First-principles data

compound	space group	system	method	remark	result
Au5 Cr2 Pt1	I4/mmm, #139	-	OFR2	-	electronic DOS in a window of about ±0.2 eV centered on the Fermi energy 0.497 states/eV per atom; spin polarisation near the Fermi level 61.00 %; maximum local spin moment 3.780 Bohr magnetons
Cd1 Mg1 O3 Zn1	P1, #1	-	WC	-	ΔH_f -1.76 eV per atom
H6 Hf2 Te3 Ti1	Cm, #8	-	HSE06	-	computed energy band gap 0.42 eV
C4 Si1 Ti1 V2	P3m1, #156	-	HSE06	-	minimum optical phonon frequency ω_min at the Γ point (imaginary modes negative) 108.8 cm-1
C3 Ge1 Si4	I4̄2m, #121	under uniaxial strain of +1% in the [110] direction	PBEsol	without LO-TO splitting	highest optical phonon frequency at Γ 731 cm-1
Ag4 Sc1 Y1	C2/m, #12	-	PET-OMat-S (machine-learned potential)	without LO-TO splitting	highest optical phonon frequency at Γ 206 cm-1
S2 Se3 Te2 Zn7	R3m, #160	-	Stillinger-Weber (force field)	-	Hill shear modulus 35.32 GPa; E_Hill 93.39 GPa; single-crystal elastic constant C11 157.2 GPa; single-crystal elastic constant C12 73.94 GPa; single-crystal elastic constant C13 54.13 GPa; single-crystal elastic constant C33 120.8 GPa
Mg1 Mn1 Se2	Cm, #8	-	PET-OMat-S (machine-learned potential)	not the ground state	minimum optical phonon frequency ω_min at the Γ point (imaginary modes negative) 44.30 cm-1
Ba1 F6 Ir1	R3̄m, #166	+1.5% isotropic strain within the (112̄0) plane	r2SCAN	doubtful: the cells may be in different spin or electronic states, so their differences needn't come from the stated change	maximum local spin moment 0.596 Bohr magnetons; E_strain -13.91 meV atom⁻¹; average in-plane normal stress (+ tensile, − compressive) 0.937 GPa
H1 Na1 Se1 Zn1	R3̄m, #166	+1.5% isotropic strain within the (112̄0) plane	r2SCAN	without LO-TO splitting	highest optical phonon frequency at Γ 1654 cm-1
Au2InSnBiSb	P-4m2	-	optB88-vdW	-	electronic DOS in a window of about ±0.4 eV centered on the Fermi energy 0.440 states/eV per atom
VCl2	C2/m	+4.5% shear strain between [010] and [001]	HSE06+D3(BJ)	-	highest zone-center phonon frequency of the computed cell 324.4 cm-1; maximum local spin moment 2.596 Bohr magnetons; E_strain 1.275 meV atom⁻¹; shear stress σ_s 0.437 GPa
CsRbZnSe	F-43m	on the lattice of CsRbZnTe	HSE06	-	computed smallest valence-to-conduction band gap at the same k-point 2.505 eV
C1 Fe2	I4/mcm, #140	-	r2SCAN	-	minimum optical phonon frequency ω_min at the Γ point (imaginary modes negative) 154.2 cm-1
Cu1 Ti1 V2	F4̄3m, #216	-	HSE06	-	electronic DOS in a window of about ±0.2 eV centered on the Fermi energy 0.800 states/eV per atom; average electron speed at the Fermi level 3.179 10⁵ m/s
B2 Co2 La1	I4/mmm, #139	-	r2SCAN	-	c-axis resistivity scaling figure of merit (ρ_0λ) 12.11 10⁻¹⁶ Ω m²